{"formula": "IrPd5", "sg": "P-6m2", "case": "(11-20) surface, 5.5 Å film", "xc": "r²SCAN+SOC", "WF [eV]": 5.00}
{"formula": "PdGa3", "case": "(100)-cut slab, ~8 Å thick, outermost Ga replaced by Cd", "xc": "DFT-r2SCAN", "WF [eV]": 4.27}
{"formula": "(100)-oriented Nb2Pd surface", "sg": "Fmmm", "case": "slab thickness = 7.2 Å", "xc": "DFT-PBEsol", "WF [eV]": 3.90}
{"formula": "(10-11)-oriented Rh2AgSn4 surface", "sg": "R-3m", "case": "slab thickness = 3.6 Å", "xc": "DFT-PBEsol", "WF [eV]": 4.28}
{"formula": "(10-11)-oriented Ti2In2N surface", "sg": "R-3m", "case": "slab thickness = 5.4 Å", "xc": "DFT-r2SCAN", "WF [eV]": 3.52}
{"formula": "(11-20)-oriented HfTi3C2N2 surface", "sg": "R3m", "case": "slab thickness = 6.1 Å", "xc": "DFT-r2SCAN", "WF [eV]": 3.38}
{"formula": "(100)-oriented CaRh2GaSi surface", "sg": "P4/nmm", "case": "slab thickness = 4.1 Å", "xc": "DFT-r2SCAN", "WF [eV]": 3.90}
{"formula": "(100)-oriented Ta2VSi2 surface", "sg": "P4/mbm", "case": "slab thickness = 12.9 Å", "xc": "r²SCAN+rVV10", "WF [eV]": 4.51}
{"formula": "Fe3Pt2Pd", "case": "(101)-cut slab, approximately 10 Å in thickness, {301}-oriented in the parent tetragonal frame, cobalt in place of the outermost platinum", "xc": "DFT-PBEsol", "WF [eV]": 4.46}
{"formula": "FeNb2S6", "case": "P-for-S substitution (P_{S}) (site 1 of 3) in a sheet, 1 in every 18 substituted", "xc": "DFT-PBEsol", "WF [eV]": 5.72}
{"formula": "(111)-oriented VCo3 surface", "sg": "Pm-3m", "case": "slab thickness = 6.0 Å", "xc": "DFT-PBEsol", "remark": "doubtful", "WF [eV]": 5.14}
{"formula": "(110)-oriented Sc5IrNi4 surface", "sg": "P4/mmm", "case": "slab thickness = 8.8 Å", "xc": "DFT-HSE06", "WF [eV]": 3.66}
{"formula": "ScIrGa", "sg": "Pnma", "case": "(001) surface, 15.0 Å film", "xc": "DFT-PBEsol", "WF [eV]": 4.55}
{"formula": "RbK2PtO4", "sg": "I-4m2", "case": "(100) surface, 9.5 Å film", "xc": "DFT-PBEsol", "WF [eV]": 4.46}
{"formula": "(001)-oriented HfGe surface", "sg": "Fm-3m", "case": "slab thickness = 10.7 Å", "xc": "WC", "WF [eV]": 4.37}
{"formula": "(11-20)-oriented Pt2NiSi4 surface", "sg": "R-3m", "case": "slab thickness = 9.4 Å", "xc": "rMS-RPBEl", "WF [eV]": 4.84}
{"formula": "(010)-oriented CaNi2P4 surface", "sg": "Fddd", "case": "slab thickness = 9.2 Å", "xc": "DFT-PBEsol", "WF [eV]": 4.07}
{"formula": "MoCo2Pt", "case": "(100)-cut slab, ~7 Å thick", "xc": "DFT (LDA)", "WF [eV]": 4.93}
{"formula": "(10-10)-oriented Sr6ZnBi2 surface", "sg": "P-62m", "case": "slab thickness = 7.6 Å", "xc": "DFT-PBEsol", "WF [eV]": 2.59}
{"formula": "(010)-oriented TiNi2CuAl2 surface", "sg": "Amm2", "case": "slab thickness = 4.2 Å", "xc": "DFT (LDA)", "WF [eV]": 4.68}
{"formula": "Mg3PtPd", "case": "(001)-cut slab, thickness ≈ 9 Å, indexed as {110} in the underlying tetragonal cell", "xc": "DFT-HSE06", "WF [eV]": 4.10}
{"formula": "Zr8C3N2", "sg": "C2/m", "case": "(110) surface, 16.7 Å film", "xc": "DFT-PBEsol", "WF [eV]": 3.23}
{"formula": "(100)-oriented Ta2MoSi2 surface", "sg": "P4/mbm", "case": "slab thickness = 9.8 Å", "xc": "HSE03", "WF [eV]": 4.51}
{"formula": "(110)-oriented MgZrPdAg surface", "sg": "F-43m", "case": "slab thickness = 18.6 Å", "xc": "TM", "WF [eV]": 3.91}